When Rh substituting for Al (RhAl) in α-Al₂O₃ (R3̄c) (net spin 1 μB at charge +1 and 0 μB at charge 0) is calculated with HSE06 (remark: such barriers missed their lab check, and real ones can be far lower), the classical barrier to hole trapping by the defect in charge state 0, from configuration-coordinate curves is 0.13 eV and the hole capture barrier from Marcus theory (initial charge state 0) is 0.11 eV. When a vacancy of N in Si2N2O (Cmc21) (charge +2, spin 1/2, about C1 symmetry, nucleus: O with 2 Si at 1.59 to 1.65 Å, 1.59 Å from the atom with the most spin) is calculated with HSE06 (remark: this charge is never the stable one), the ¹⁷O principal hyperfine coupling constant (smallest in magnitude) is -20.3 MHz, the ¹⁷O A-tensor eigenvalue of intermediate magnitude is -20.8 MHz, the principal component of A(¹⁷O) with the largest absolute value is -42.4 MHz and the core spin-polarisation contribution to A_iso(¹⁷O) is 5.49 MHz. We ran r²SCAN+rVV10 with PBEsol's Born charges and ε∞ on TiO₂ in the rutile structure with Al on 2 of the Ti sites and 1 O site left vacant in 16 formula units (lowest arrangement found, (110) film clamped to the lattice of IrO2, space group Cm, the ideal rutile cell's axes a ≤ b, single domain at 0 K and fixed strain) (remark: this method missed its lab check; the rutile cell can't hold a distortion that may lower it; for one orientation of the dopants; the cell is polar, so this may be a frozen ferroelectric's response; undoped rutile TiO2 comes out much too soft) and found that its effective dielectric constant perpendicular to the film plane over a ±1 MV/cm field range is 49.8, its out-of-plane induced polarization at 1 MV/cm (stiffer sense) is 4.27 μC/cm² and its out-of-plane Wst at 1 MV/cm (stiffer field polarity) is 2.11 J/cm³. We ran LDA on a (111) superlattice of perovskite SrTiO3 and SrHfO3 (3 and 1 cation planes in turn, stress-free, space group P-1, pseudocubic axes a ≤ b ≤ c, single domain at 0 K and fixed strain) (remark: the same calculation in r2SCAN+rVV10 missed its lab check; omits the quantum motion that keeps real SrTiO3 non-polar) and found that its average static permittivity ⟨εs⟩ is 135, its ε⊥(ω = 0) normal to the layers is 98.8, its zero-frequency relative permittivity along a is 134, its static εr along b is 155 and its static k value in the c direction is 116. We ran ωB97M-V//PBE0-D3(BJ) on the gas-phase reaction RhHF2 → RhF + HF (remark: not checked against measurements; spin-orbit coupling is treated only roughly; the program warned about an electronic state) and found that its enthalpy change of the reaction at 298 K is 57.0 kJ/mol, its ΔG (298 K, 1 bar) is 21 kJ/mol, its ΔG (500 K, 1 bar) is -4 kJ/mol and its ΔG (700 K, 1 bar) is -29 kJ/mol. When the reaction W((CH3)3CN)2* → W((CH3)3CN)* + (CH3)3CN* on Si-terminated tetragonal WSi2(112) is calculated with rev-vdW-DF2 (remark: this method puts whole depositions too far uphill), the reaction energy for separately adsorbed reactants and products is -0.05 eV. When an N atom (in C4H14N3Ti; bonded to 2 C and Ti; accepting an H bond from N; one of 2 alike) of the adsorbed product of the step N-Ti(NMe2)3* + NH3 → N-Ti(NH2)(NMe2)2* + HNMe2 (earlier: Ti(NMe2)4 binds at N-H and loses NMe2 as HNMe2) on β-Si3N4(0001) with 6.0 NH2 and 6.0 NH per nm² (coverage 0.67 per nm²) is calculated with r²SCAN ΔSCF on r²SCAN+rVV10 geometries (remark: not checked against measurements; the product may have lower forms), the ΔEB(N 1s) relative to N bound to 2 C and Ti in TDMAT vapor is -0.80 eV, the initial-state part of the N 1s shift (relative to N bonded to 2 C and Ti in gaseous Ti(NMe2)4) is -0.01 eV and the final-state (screening) part of the N 1s shift (relative to N bonded to 2 C and Ti in gaseous Ti(NMe2)4) is -0.79 eV. We ran a collision-limit estimate on CCSD(T)//PBE0-D3(BJ) with Lindemann falloff on the gas-phase reaction Al(C2H5)2I → Al(C2H5)2 + I (remark: not checked against measurements) and found that its upper-limit log10 k (k in s⁻¹) at 300 °C with 100 Pa of N₂ as bath gas is -16.8. When AlN (P6₃mc) (wurtzite structure, in shear on (11-22) along [11-2-3], other stresses relaxed) is calculated with r2SCAN (remark: not checked against measurements), the critical engineering shear strain at the stress peak is 14 %. We ran transition-state theory on optB88-vdW//r²SCAN+rVV10 (no better than guessing on published processes) on the initial uptake of (1-ethyl-1,4-cyclohexadiene)(ethylbenzene)ruthenium after the inhibitor acetylacetone (enol) (100 Pa; a layer with a one-molecule gap in each cell wherever it stays) on bare Ru(0001) versus amorphous SiO2 with 4.1 OH per nm² (precursor at 10 Pa) (remark: r2SCAN+rVV10 missed its lab check on sticking probabilities; first steps on ideal surfaces, not a film's selectivity; one patch of a glass that a learned potential made; the limits are for a further step that takes 1 s or no time; the reference surface relaxed to a lower form; the slab has a lower form; this approach missed its lab check on selectivity; uptake on Ru(0001) is rough; uptake on SiO2 is rough) and found that its lower bound on log10 of the ratio of uptake rates, Ru(0001) to SiO₂, at 250 °C is -13.4, its lower bound on log10 of the ratio of uptake rates, Ru(0001) to SiO₂, at 350 °C is -11.8, its upper bound for the uptake rate on Ru(0001) relative to that on SiO₂, as log10, at 250 °C is -8.8 and its upper bound for the uptake rate on Ru(0001) relative to that on SiO₂, as log10, at 350 °C is -6.0. We ran ωB97X-D3(BJ) on gaseous Zr(OH)4 (name: tetrahydroxozirconium) and found that its center–ligand internuclear distance R(Zr–O) is 1.934 Å, its smallest oxygen–zirconium–oxygen angle is 109 deg and its widest angle at zirconium between two Zr–O bonds is 110 deg. We ran HSE06 on an Ga3≡N• dangling bond near the Si₃N₄/polar GaN interfaces (0.9 Å into the GaN from interface 2, the N face, (000-1), of GaN against Si3N4, total charge 0, reaction: N• + H2 → N-H + H) (remark: one path at one site in one model; the released atom ends up bonded, not free; the start is hardly a minimum; not checked against measurements) and found that its activation energy of the forward reaction is 0.02 eV and its reaction energy is -1.17 eV.